Calculated properties

Compound & Space group & Theory & Result \\
\hline
VTaCa$_2$O$_6$ & P2$_1$/c, #14 & r2SCAN+U & hole effective mass along b 8.5 m0; effective mass of holes at an angle of 8° to [10−1] 9.0 m0; effective mass of holes at an angle of 27° to [101] 13 m0 \\
CrTlNa$_2$Br$_6$ & R3, #146 & r2SCAN+U+rVV10 & effective mass of holes in the a–b plane 2.8 m0; hole effective mass along the c axis 4.1 m0 \\
ScY$_2$Li$_3$S$_6$ & C2/m, #12 & r2SCAN meta-GGA & hole effective mass perpendicular to the ab plane 0.46 m0; hole effective mass along b 2.1 m0; hole effective mass along a 2.1 m0 \\
tetragonal Ti$_4$Bi$_4$BaO$_{15}$ & - & r2SCAN meta-GGA & effective mass of holes in the a–b plane 1.1 m0 \\
SnSb$_2$F$_8$ & C2/m, #12 & r2SCAN+rVV10 & effective mass of holes at an angle of 9° to [10−1] 1.4 m0; hole effective mass along b 6.1 m0; effective mass of holes at 30° to the ab-plane normal 13 m0 \\
Ac$_3$LaCs$_4$S$_8$ & R-3m, #166 & r2SCAN+rVV10 & effective mass of holes in the a–b plane 1.8 m0; hole effective mass along the c axis 2.3 m0 \\
PuHBr2 & P63/mmc & r2SCAN+rVV10 & effective mass of holes in the a–b plane 18 m0 \\
C$_{12}$H$_8$Cl$_4$N$_2$ & C2/c, #15 & r2SCAN+rVV10 & hole effective mass along a 0.99 m0; hole effective mass along b 1.6 m0 \\
AsGaS4 & P21/c, monoclinic & r2SCAN+rVV10 & hole effective mass along the c axis 0.81 m0; hole effective mass along b 2.3 m0; m$_h$* normal to the bc plane 28 m0 \\
double perovskite MnNiY$_2$O$_6$ & - & r2SCAN+U & effective mass of holes at 4° to the ab-plane normal 1.5 m0; hole effective mass along b 2.5 m0; hole effective mass at 4° from the a axis 3.1 m0 \\
ErRbS$_2$ & R-3m, #166 & r2SCAN+rVV10 & effective mass of holes in the a–b plane 0.60 m0; hole effective mass along the c axis 4.5 m0 \\
AuIn5Te8 & C2, monoclinic & r2SCAN+rVV10 & m$_h$ at 5° to the (100) plane normal 0.26 m0; hole effective mass along b 0.67 m0; valence-band hole effective mass at an angle of 5° to c 1.2 m0 \\
LaLi$_2$NaBr$_6$ & R3, #146 & r2SCAN+rVV10 & effective mass of holes in the a–b plane 8.2 m0; hole effective mass along the c axis 2.2 m0 \\
Ra$_2$PoO & P4/nmm, #129 & r2SCAN+rVV10 & effective mass of holes in the a–b plane 4.3 m0; hole effective mass along the c axis 0.38 m0 \\
SrNaKBr$_4$ & Imma, #74 & r2SCAN+rVV10 & hole effective mass along b 2.6 m0; hole effective mass along the c axis 4.9 m0; hole effective mass along a 18 m0 \\
La3AlTe6 & Cmc21 & r2SCAN+rVV10 & hole effective mass along a 0.35 m0; hole effective mass along the c axis 1.2 m0; hole effective mass along b 4.3 m0 \\
BeTlKF$_6$ & P2$_1$/m, #11 & r2SCAN meta-GGA & hole effective mass along b 7.8 m0; hole effective mass at 7° from the a axis 8.6 m0; effective mass of holes at 7° to the ab-plane normal 20 m0 \\
PdTeO$_4$ & C2/c, #15 & r2SCAN meta-GGA & hole effective mass along b 4.7 m0; hole effective mass perpendicular to the ab plane 6.4 m0; hole effective mass along a 48 m0 \\
SnPb$_4$PoS$_4$ & R3m, #160 & r2SCAN+rVV10 & effective mass of holes in the a–b plane 0.16 m0; hole effective mass along the c axis 0.14 m0 \\
BeCuF$_5$ & C2/c, #15 & r2SCAN meta-GGA & effective mass of holes at an angle of 4° to [10−1] 4.2 m0; effective mass of holes at an angle of 3° to [101] 8.9 m0; hole effective mass along b 22 m0 \\
C$_{17}$H$_{15}$ClO$_5$ & P-1, #2 & r2SCAN+rVV10 & m$_h$ at 16° to the (100) plane normal 38 m0 \\
NaEuGeO4 & Pnma & r2SCAN meta-GGA & hole effective mass along b 1.2 m0; hole effective mass along the c axis 4.8 m0; hole effective mass along a 14 m0 \\
C9H21CuIN3 & P-1 & r2SCAN+rVV10 & hole effective mass along b 16 m0 \\
C$_8$H$_{10}$ClN$_3$O & P-1, #2 & r2SCAN+rVV10 & effective mass of holes at an angle of 16° to [1−10] 6.7 m0; hole effective mass at 24° from the a axis 16 m0 \\
NpTl$_2$Li$_2$S$_4$ & C2/m, #12 & r2SCAN meta-GGA & hole effective mass along b 1.9 m0; effective mass of holes at 9° to the ab-plane normal 4.9 m0; hole effective mass at 9° from the a axis 9.9 m0 \\
Pa$_2$K$_2$Te$_5$ & Cmce, #64 & r2SCAN+rVV10 & hole effective mass along b 2.4 m0; hole effective mass along the c axis 4.0 m0 \\
Cs2PbCl2F2 & I4/mmm & r2SCAN+rVV10 & effective mass of holes in the a–b plane 0.50 m0 \\
Ba$_2$O$_5$S & C2/m, #12 & r2SCAN meta-GGA & hole effective mass along b 1.2 m0 \\
C6H6CdN10O2S & P-1 & r2SCAN+rVV10 & effective mass of holes at an angle of 5° to [110] 4.7 m0; effective mass of holes at an angle of 28° to [1−10] 13 m0 \\
RhLiRb$_2$H$_6$ & P-3m1, #164 & r2SCAN meta-GGA & effective mass of holes in the a–b plane 48 m0; hole effective mass along the c axis 48 m0 \\
C10H8CdN6Se2 & P21/c & r2SCAN+rVV10 & valence-band hole effective mass at an angle of 3° to c 1.9 m0; hole effective mass along b 2.1 m0; m$_h$ at 3° to the (100) plane normal 6.9 m0 \\
FeMnLi$_4$O$_6$ & C2, #5 & r2SCAN+U & hole effective mass along b 1.9 m0; effective mass of holes at 16° to the ab-plane normal 2.3 m0; hole effective mass at 16° from the a axis 37 m0 \\